| crystal | symmetry | case | functional | remark | result |
|---|---|---|---|---|---|
| Ag3TeSe4 | Pm-3m | C2/m order with 50% unlike pairs | DFT-PBEsol | - | formation energy -0.05 eV/atom |
| Ba2BiAsO6 | R-3 | on the lattice of Ba2BiSbO6 | DFT-PBEsol | - | shear modulus (Hill average) 44.36 GPa; Young's modulus (Hill average) 114.7 GPa; elastic constant C11 144.0 GPa; elastic constant C12 60.80 GPa; elastic constant C13 65.16 GPa |
| Pt₄Pd | C2/m, no. 12 | - | DFT (r2SCAN) | - | volume 15.2 Å³/atom |
| Bi₂Eu₃ | R3̄c, no. 167 | - | MACE-MPA-0 (machine-learned potential) | doubtful: it relaxed to a cell whose proportions differ from the given one's by over 8% | shear modulus (Hill average) 5.30 GPa; Young's modulus (Hill average) 14.94 GPa; elastic constant C11 31.45 GPa; elastic constant C12 27.27 GPa; elastic constant C13 23.56 GPa; elastic constant C33 38.30 GPa |
| Sn₃Mg₃Se₂Te₄ | C2/m, no. 12 | +3% [001] uniaxial strain | SOGGA11 | - | energy relative to the unstrained cell 3.461 meV/atom; uniaxial stress, positive in tension 1.424 GPa |
| CoPt2Cu3 | Pmmm | - | hybrid DFT (HSE06) | - | calculated band gap 0.00 eV |
| C₆H₈As₂ | P2₁/c, no. 14 | at p = 4 GPa | HLE17 | - | calculated band gap 1.16 eV |
| TiWS2Se2 | P-3m1 | -0.5% biaxial strain in the (0001) plane | rVV10 | - | volume 20.4 Å³/atom |
| NiCrSb2 | P63/mmc | on the lattice of NiWSb2 | DFT-PBEsol | - | elastic constant C13 55.87 GPa; elastic constant C33 110.6 GPa; elastic constant C44 71.00 GPa; largest spin moment on one atom 2.495 μB; Poisson's ratio (Hill average) 0.258; longitudinal speed of sound in a polycrystal 3.907 km/s |
| Al₄IrCo₂ | R3̄m, no. 166 | - | MACE-MPA-0 (machine-learned potential) | without LO-TO splitting | highest zone-center phonon 342 cm-1 |
| CuCaCl₆ | R3̄, no. 148 | - | DFT-PBEsol | - | formation energy -0.93 eV/atom |
| cubic calcium difluoride | - | -1% [111] uniaxial strain | mBJ | - | hole mass (harmonic mean over directions) 2.708 m_e |